DFT results

| Formula | Space group | Case | Functional | Remark | Result |
|---|---|---|---|---|---|
| NiRuLaAs₂ | P4/nmm | (100) slab, 4.2 Å film | DFT-PBEsol | - | electronic DOS in a window of about ±0.2 eV centered on the Fermi energy 0.922 states/eV per atom |
| WNbB | Cmcm | - | DFT-HSE06 | - | electronic DOS in a window of about ±0.2 eV centered on the Fermi energy 0.258 states/eV per atom |
| Ti₂HfO | - | (100)-oriented slab, about 9 Å thick (on the ordered crystal's own axes) | DFT-HSE06 | - | electronic DOS in a window of about ±0.2 eV centered on the Fermi energy 0.368 states/eV per atom |
| Sc₃GeTe₂ | Fddd | (001) slab, 12.0 Å film | r2SCAN+SOC | - | electronic DOS in a window of about ±0.2 eV centered on the Fermi energy 0.606 states/eV per atom |
| Mo₃W₆Nb₂ | C2/m | (100) slab, 14.2 Å film | r2SCAN+SOC | - | electronic DOS in a window of about ±0.2 eV centered on the Fermi energy 0.567 states/eV per atom |
| NiPd₃ | - | (0001)-oriented slab, about 9 Å thick | DFT (LDA) | - | electronic DOS in a window of about ±0.2 eV centered on the Fermi energy 1.967 states/eV per atom; spin polarisation of the electronic states near the Fermi level -62.94 %; maximum spin magnetic moment on a single atom 0.919 Bohr magnetons |
| Pd₄Cr | I4/m | (110) slab, 12.9 Å film | DFT-PBEsol | not the ground state | electronic DOS in a window of about ±0.2 eV centered on the Fermi energy 1.200 states/eV per atom; spin polarisation of the electronic states near the Fermi level 62.81 %; maximum spin magnetic moment on a single atom 2.931 Bohr magnetons |
| Sn₄NiPd₂ | R3̄m | (112̄0) slab, 10.5 Å film | DFT-PBEsol | - | electronic DOS in a window of about ±0.2 eV centered on the Fermi energy 0.517 states/eV per atom |
| YLaSeS | R3m | (112̄0) slab, 16.1 Å film | mBEEF | - | electronic DOS in a window of about ±0.2 eV centered on the Fermi energy 0.602 states/eV per atom |
| Pt₂W | Cmcm | (001) slab, 11.3 Å film | WC | - | electronic DOS in a window of about ±0.2 eV centered on the Fermi energy 0.537 states/eV per atom |
| Zn₂Ni₃W | P4/mmm | (101) slab, 7.7 Å film | DFT-PBEsol | - | electronic DOS in a window of about ±0.2 eV centered on the Fermi energy 0.616 states/eV per atom |
| Al₃CuCo₂ | P4/mmm | (101) slab, 13.4 Å film | DFT-r2SCAN | doubtful: the cells may be in different spin or electronic states, so their differences needn't come from the stated change | electronic DOS in a window of about ±0.2 eV centered on the Fermi energy 0.491 states/eV per atom |
| Co₄Rh | R3̄m | - | SOGGA | - | electronic DOS in a window of about ±0.2 eV centered on the Fermi energy 1.263 states/eV per atom; spin polarisation of the electronic states near the Fermi level -51.43 %; maximum spin magnetic moment on a single atom 1.788 Bohr magnetons |
| In₂ZnLa₃ | P3̄m1 | (112̄0) slab, 8.1 Å film | DFT-r2SCAN | - | electronic DOS in a window of about ±0.2 eV centered on the Fermi energy 1.022 states/eV per atom |
| Al₄Co₅Ta | P4/mmm | (101) slab, 8.2 Å film | DFT-r2SCAN | - | electronic DOS in a window of about ±0.2 eV centered on the Fermi energy 0.456 states/eV per atom; spin polarisation of the electronic states near the Fermi level 21.90 %; maximum spin magnetic moment on a single atom 1.769 Bohr magnetons |
| C40 niobium disilicide | P6₂22 | (0001) slab, 8.8 Å film | DFT-PBEsol | - | electronic DOS in a window of about ±0.2 eV centered on the Fermi energy 0.766 states/eV per atom |